reaction Ni(dmap)2* → Ni(CH3N(CH3)CHCH(CH3)O)(dmap)* + H* on Ni/Si-terminated NiSi(111), dmap: 1-dimethylamino-2-propoxide / r2SCAN+rVV10//rev-vdW-DF2 (remark: this method puts whole depositions too far uphill) / ΔE of reaction with adsorbates at infinite separation: 0.35 eV
HCl* → Cl* + H* on Cl-precovered Ir(111) (7.8 Cl atoms/nm²), cell cross-section 1.03 nm^2 / optB88-vdW//rev-vdW-DF2 (remark: not checked against measurements; the search may have missed a lower arrangement of the layer) / ΔE of reaction with adsorbates at infinite separation: -0.03 eV
the reaction SiH3CH3* → CH3* + SiH3* on Si-terminated PtSi(011) (axes b < a < c) precovered with 17.7 Pt per nm², 1.58 nm² cell / optB88-vdW//rev-vdW-DF2 (remark: not checked against measurements; an adsorbed state may be short-lived; it may split as it lands; a bond is so stretched that an adsorbate may be little more than its pieces) / ΔE of reaction with adsorbates at infinite separation: -1.20 eV
the reaction Al(N(CH3)2)2Cl* → Al(N(CH3)2)2* + Cl* on Al/Ru-terminated RuAl(110) / r2SCAN+rVV10//rev-vdW-DF2 (remark: this method puts whole depositions too far uphill; the slab's lower magnetic state isn't used) / ΔE of reaction with adsorbates at infinite separation: 0.46 eV
CH₃CHCH₂N(CH₃)CH₃* dissociation to CH₃CHCH₂* + N(CH₃)₂* on Ni₂Al₃(101̄1)-Al / r2SCAN+rVV10//rev-vdW-DF2 (remark: not checked against measurements) / ΔE of reaction with adsorbates at infinite separation: -0.87 eV
elementary step SiI₂OCH₃* → SiIOCH₃* + I* on the Si-terminated (210) surface of HfSi (cell with b < c < a) / rev-vdW-DF2 (remark: not checked against measurements) / ΔE of reaction with adsorbates at infinite separation: -0.25 eV
(2×1)-reconstructed Si₀.₅Ge₀.₅(100) surface with each dimer atom terminated by one hydrogen atom, etch step (*Si)2SiH2 → the surface without it + SiH2(g) (SiH2 leaving; once the site has reacted with 1 H2), scission of the 2.35 Å bond at the Si center initially coordinated by H (1.49 Å), H (1.49 Å), Si (2.35 Å) and Si (2.35 Å), 1.22 nm² cell / RPBE//r2SCAN+rVV10 (remark: r2SCAN+rVV10 missed its lab check on desorption; one random arrangement of the alloy) / reaction energy to separated products: 3.82 eV
the reaction N2H4* → NH2NH* + H* on Ru(10-15) precovered with 1.8 PhEt per nm², 1.69 nm² cell, PhEt: ethylbenzene / r2SCAN+rVV10//rev-vdW-DF2 (remark: not checked against measurements) / ΔE of reaction with adsorbates at infinite separation: -0.94 eV
F-terminated Si(100)-(2×1) (one F per dimer atom), etch step (*Si)SiF3 + Br2(g) → *SiBr + SiBrF3(g) (Br2 breaking the last Si-Si back bond; once the site has reacted with 2 F2), supercell cross-section 1.18 nm² / r2SCAN+rVV10 (remark: not checked against measurements; may include the relief of strain in an etched pit) / overall reaction energy (isolated reactants to isolated products): -2.28 eV
otherwise H-covered InN(0001)-2×2 with N adatoms, reaction OH* + H* → H2O(g) (recombinative desorption) at an adatom and the nearest rest atom (N-H and In-OH), 1.30 nm² cell / RPBE//r2SCAN+rVV10 (remark: not checked against measurements) / ΔE(ads. products), pre-desorption reaction energy: 2.05 eV
the reaction CCHCHCHCHCC* → CHCHCHC* + CHCC* on Al/Cu-terminated θ-CuAl2(101) / optB88-vdW//rev-vdW-DF2 (remark: not checked against measurements; the surface itself rearranges) / ΔE of reaction with adsorbates at infinite separation: 0.26 eV
decomposition of surface-bound HCOO to surface-bound CO₂ and hydrogen adatom on Rh(100) / RPBE//rev-vdW-DF2 (remark: not checked against measurements) / ΔE of reaction with adsorbates at infinite separation: 0.28 eV
the reaction Ti(CH3)Cl3* → Ti(CH2)Cl3* + H* on Si/Ti-terminated C54-TiSi2(131) (axes a < b < c) / RPBE//rev-vdW-DF2 (remark: this method puts whole depositions too far uphill) / ΔE of reaction with adsorbates at infinite separation: -0.04 eV
O-precovered Mo(110) (θ_O = 0.5 ML, threefold hollow, 2×1), etch step *Mo + *OH + HCl(g) → *Mo-Cl + H2O(g) (HCl turning OH into H2O; once the site has reacted with 1 HCl), 1.12 nm^2 surface supercell / r2SCAN+rVV10 (remark: not checked against measurements; other bonds change too) / minimum ΔE_rxn over the sites sampled (separated reactants → separated products): -0.45 eV
clean MgO(100), etch step *MgCl + HCl(g) → *MgCl-Cl + H (on 1 O) (HCl splitting its H-Cl bond; once the site has reacted with 1 HCl), supercell cross-section 1.41 nm² / RPBE//r2SCAN+rVV10 (remark: not checked against measurements; other bonds change too) / ΔE_rxn from isolated reactants to product: -0.37 eV
the reaction N2* → 2 N* on Sc/Si-terminated ScSi(010) (axes c < a < b) / rev-vdW-DF2 (remark: not checked against measurements) / ΔE of reaction with adsorbates at infinite separation: -1.14 eV
the reaction CH3NCH* → CH2NCH* + H* on Pt(111) / rev-vdW-DF2 (remark: not checked against measurements) / ΔE of reaction with adsorbates at infinite separation: 0.25 eV
reaction cyclo[CH2CH2CH2CHCH2CH2CHCH]* → cod* + H* on Al/Cu-terminated η2-CuAl(001) (axes b < c < a), cod: 1,5-cyclooctadiene / optB88-vdW//rev-vdW-DF2 (remark: not checked against measurements) / ΔE of reaction with adsorbates at infinite separation: 0.41 eV
the reaction HfCpCl2* → HfCpCl* + Cl* on Hf/N-terminated HfN(100) / optB88-vdW//rev-vdW-DF2 (remark: this method puts whole depositions too far uphill) / ΔE of reaction with adsorbates at infinite separation: -0.01 eV
SiO₂(101) (α-cristobalite, 4.9 single silanols/nm²), reaction Zn-O-H* + LaCp3 → Zn-O-La(C5H5)2* + CpH (next cycle's ligand exchange; following O-H* + ZnMe2 → O-ZnMe* + CH4 and then O-ZnMe* + H2O → O-Zn(OH)* + CH4; the grafted Zn is bonded to one O and one OH of the surface), slab area 1.63 nm² per cell / HSE06-D3(BJ)//r2SCAN+rVV10 (remark: not checked against measurements; other bonds change too) / overall reaction energy ΔE (isolated reactants → isolated products): -1.11 eV / reaction energy from isolated reactants to adsorbed products (before desorption): -1.82 eV / volatile by-product desorption energy: 0.71 eV
the reaction Al(C2H5)Cl2* → AlCl2* + C2H5* on Al-terminated NiAl(100) / r2SCAN+rVV10//rev-vdW-DF2 (remark: this method puts whole depositions too far uphill) / ΔE of reaction with adsorbates at infinite separation: 0.11 eV
decomposition of adsorbed Ti(CH₃)Cl₃ to adsorbed TiCl₃ and adsorbed CH₃ on Si/Ti-terminated Ti₅Si₃(0001) / optB88-vdW//rev-vdW-DF2 (remark: this method puts whole depositions too far uphill; the program warned about an electronic state) / ΔE of reaction with adsorbates at infinite separation: -1.88 eV
otherwise H-passivated Ge(001)-2×1 surface, reaction F* + H* → HF(g) (recombinative desorption) at neighbouring atoms of two dimers in one row (Ge-F and Sn-H), periodic surface cell, 2.56 nm² / HSE06-D3(BJ)//r2SCAN+rVV10 with a ωB97M-V cluster correction (remark: not checked against measurements) / reaction energy to the separated products: 1.70 eV / ΔE(ads. products), pre-desorption reaction energy: 1.32 eV / energy of desorption of the gaseous product: 0.37 eV
fragmentation of surface-bound SiH₃CH₃ into CH₃ and SiH₃ adsorbates on Si-terminated TaSi₂(101̄2) after preadsorption of 9.2 × 10¹⁴ Cl atoms/cm², cell cross-section 1.53 nm^2 / r2SCAN+rVV10//rev-vdW-DF2 (remark: not checked against measurements; the surface itself rearranges; the layer rearranges into a higher form than its reference, and a lower one may exist; the layer has a lower arrangement that the search missed; may include a further rebuilding of the surface; the layer is metastable) / ΔE of reaction with adsorbates at infinite separation: 1.49 eV
Si₂H₆* → SiH₃SiH₂* + H* step on Si-terminated CoSi₂(111) at a 1,4-diisopropyl-1,4-diazabutadiene (iPr-dad) precoverage of 0.7 nm⁻², 1.49 nm² cell, iPr-dad: 1,4-diisopropyl-1,4-diazabutadiene / optB88-vdW//rev-vdW-DF2 (remark: not checked against measurements) / ΔE of reaction with adsorbates at infinite separation: -0.86 eV
the reaction ZrCp2Cl2* + Al(N(CH3)2)2* → ZrCp2Cl* + Al(N(CH3)2)2Cl* on Al-terminated D023-ZrAl3(110) / r2SCAN+rVV10//rev-vdW-DF2 (remark: this method puts whole depositions too far uphill) / ΔE of reaction with adsorbates at infinite separation: -0.62 eV
amorphous ZnSnO3, reaction Sn-O + H2 → Sn-H + H-O of one molecule with one Sn-O bond, at one 2.09 Å bond picked as typical, with the attacked Sn bonded to 6 O, and the leaving O to 2 Sn and 1 Zn at angles of 98° and 108° to the bond / rev-vdW-DF2 on r2SCAN+rVV10 geometries (remark: the same calculation in r2SCAN+rVV10 missed its lab check on reaction energies; a learned potential made the glass; other bonds change too; the search is unsure in glasses with a metal; reducing the cations instead may be far more favourable) / energy of reaction from the separated gas molecule and glass, negative when energetically favored: 1.63 eV
amorphous HfSiO4, reaction Hf-O + H2S → Hf-SH + H-O of one molecule with one Hf-O bond, mean over 3 typical bonds / r2SCAN on r2SCAN+rVV10 geometries (remark: the same calculation in r2SCAN+rVV10 missed its lab check on reaction energies; a learned potential made the glass; the search is unsure in glasses with a metal; many such bonds gave no path; at some sites the attacked bond doesn't fully break; at some sites it includes a lasting rearrangement of the glass) / energy of reaction from the separated gas molecule and glass, negative when energetically favored: 1.21 eV
Ge(111):F (1 F per top Ge), etch step (*Ge)2GeF2 + H(g) → (*Ge)GeHF2 + *Ge• (H• breaking the Ge-Ge back bond; once the site has reacted with 1 F2), supercell cross-section 1.25 nm² / r2SCAN+rVV10 (remark: not checked against measurements; an adsorbed atom starts beneath the surface) / ΔE_rxn from isolated reactants to product: -1.39 eV / net energy change from non-interacting reactants to product at the preferred site among those tested: -1.59 eV
the reaction MoF5* + SiI3* → MoF4* + SiFI3* on Si-terminated Mo5Si3(110) / r2SCAN+rVV10//rev-vdW-DF2 (remark: this method puts whole depositions too far uphill) / ΔE of reaction with adsorbates at infinite separation: 0.94 eV
CH₃CH₂CHC* → CH₃CHCHC* + H* on the Mo/Si-terminated (110) surface of tetragonal MoSi₂ / r2SCAN+rVV10//rev-vdW-DF2 (remark: not checked against measurements) / ΔE of reaction with adsorbates at infinite separation: 0.08 eV
amorphous GeS₂ network, reaction Ge-S + H2S → Ge-SH + H-S of one molecule with one Ge-S bond, 3 typical bonds, averaged / rev-vdW-DF2 on r2SCAN+rVV10 geometries (remark: the same calculation in r2SCAN+rVV10 missed its lab check on reaction energies; a learned potential made the glass) / energy of reaction from the separated gas molecule and glass, negative when energetically favored: 0.29 eV